DFT results

crystal & system & method & remark & result \\
\hline
SiICH3* dissociation to SiCH3* + I* at the (110) surface of molybdenum & - & harmonic transition-state theory on optB88-vdW//rev-vdW-DF2 & the same calculation in rev-vdW-DF2 missed its lab check on barriers; no saddle, as the path falls straight to the products; a reactant or product has no intact minimum & 300 °C reverse rate constant per site at unit coverages, log10(k/s⁻¹) -8.9 \\
the reaction HCOOH* → HCO* + OH* on Ru(0001) precovered with 1.3 hfac per nm² & 1.59 nm² cell, hfac: hexafluoroacetylacetonate & harmonic transition-state theory on optB88-vdW//rev-vdW-DF2 & the same calculation in rev-vdW-DF2 missed its lab check on clean surfaces' barriers & 300 °C reverse rate constant per site at unit coverages, log10(k/s⁻¹) 5.4 \\
Si$_{2}$H$_{6}$* → SiH$_{3}$SiH$_{2}$* + H* on Cl-precovered, Si-terminated Mo$_{3}$Si(110) (8.9 Cl/nm²) & surface cell area 1.35 nm² & harmonic transition-state theory on optB88-vdW//rev-vdW-DF2 & the same calculation in rev-vdW-DF2 missed its lab check on clean surfaces' barriers; the layer rearranges into a higher form than its reference, and a lower one may exist; no saddle, and the path may rise further & 300 °C reverse rate constant per site at unit coverages, log10(k/s⁻¹) 8.4; log10(reaction probability per collision from the gas) at 300 °C, site blocking by the layer ignored -12.6 \\
W(110) surface reaction step WF$_{6}$(s) + SiH$_{3}$(s) → WF$_{5}$(s) + SiH$_{3}$F(s), with (s) denoting an adsorbed surface species & - & harmonic transition-state theory on optB88-vdW//rev-vdW-DF2 & the same calculation in rev-vdW-DF2 missed its lab check on barriers; DFT didn't follow the whole path & 300 °C reverse rate constant per site at unit coverages, log10(k/s⁻¹) -4.5 \\
surface reaction RhCl(CO)$_{2}$* + H* ⟶ Rh(CO)$_{2}$* + HCl* on the Rh(111) slab & - & harmonic transition-state theory on rev-vdW-DF2 & this method missed its lab check on barriers; a ligand is bound by another atom than usual; no saddle, and the path may rise further & 300 °C reverse rate constant per site at unit coverages, log10(k/s⁻¹) 10.6 \\
dissociation of adsorbed SiI$_{3}$OC(CH$_{3}$)(CHC(CH$_{3}$)(O)) into adsorbed acetylacetonate (acac) and adsorbed SiI$_{3}$ on the Co/Si-terminated (110) surface of CoSi$_{2}$ & acac: acetylacetonate & harmonic transition-state theory on optB88-vdW//rev-vdW-DF2 & the same calculation in rev-vdW-DF2 missed its lab check on barriers; a lower path, on which other bonds change too, may exist & 300 °C reverse rate constant per site at unit coverages, log10(k/s⁻¹) -1.3; log10 of the probability of reaction per surface impingement from the gas at 300 °C 0.0 \\
the reaction SiI3CH3* → CH3* + SiI3* on Si-terminated hexagonal MoSi2(10-11) & - & harmonic transition-state theory on optB88-vdW//rev-vdW-DF2 & the same calculation in rev-vdW-DF2 missed its lab check on barriers; the surface itself rearranges; an adsorbate has partly split & 300 °C reverse rate constant per site at unit coverages, log10(k/s⁻¹) -7.7 \\
Si$_{2}$H$_{6}$* → SiH$_{3}$SiH$_{2}$* + H* step on Ni/Si-terminated NiSi(111) carrying 0.6 preadsorbed 1,4-diisopropyl-1,4-diazabutadiene (iPr-dad) ligands per nm² & 1.54 nm² cell, iPr-dad: 1,4-diisopropyl-1,4-diazabutadiene & harmonic transition-state theory on r2SCAN+rVV10//rev-vdW-DF2 & the same calculation in rev-vdW-DF2 missed its lab check on clean surfaces' barriers & 300 °C reverse rate constant per site at unit coverages, log10(k/s⁻¹) 0.2; log10(reaction probability per collision from the gas) at 300 °C, site blocking by the layer ignored 0.0 \\
the reaction N2H4* + F* → NH2NH* + HF* on Ir(211) precovered with 12.8 F per nm² & 1.09 nm² cell & harmonic transition-state theory on r2SCAN+rVV10//rev-vdW-DF2 & the same calculation in rev-vdW-DF2 missed its lab check on clean surfaces' barriers; the layer rearranges into a higher form than its reference, and a lower one may exist; an adsorbed state may be short-lived & 300 °C reverse rate constant per site at unit coverages, log10(k/s⁻¹) 7.1 \\
Al(C$_{2}$H$_{5}$)$_{3}$F(a) → Al(C$_{2}$H$_{5}$)$_{2}$F(a) + C$_{2}$H$_{5}$(a), RuAl(110), Al/Ru termination & - & harmonic transition-state theory on optB88-vdW//rev-vdW-DF2 & the same calculation in rev-vdW-DF2 missed its lab check on barriers & 300 °C reverse rate constant per site at unit coverages, log10(k/s⁻¹) 7.3 \\
the reaction Al(CH3CH(CH2)CH3)2(Me-amd)* → Al(CH3CH(CH2)CH3)2* + Me-amd* on Al/Cu-terminated η2-CuAl(001) (axes b < c < a) & Me-amd: N,N'-dimethylacetamidinate & harmonic transition-state theory on RPBE//rev-vdW-DF2 & no saddle, as the path falls straight to the products & 300 °C reverse rate constant per site at unit coverages, log10(k/s⁻¹) 5.8; log10 of the probability of reaction per surface impingement from the gas at 300 °C -10.8 \\
the reaction Mo(NH3)I4* → Mo(NH2)I4* + H* on Mo/N-terminated β-Mo2N(001) & - & harmonic transition-state theory on r2SCAN+rVV10//rev-vdW-DF2 & the same calculation in rev-vdW-DF2 missed its lab check on barriers; close to its periodic image, so may depend on the cell's size; may include the slab's own magnetism; only an estimate, as no saddle converged; a reactant or product has no intact minimum & 300 °C reverse rate constant per site at unit coverages, log10(k/s⁻¹) -1.7 \\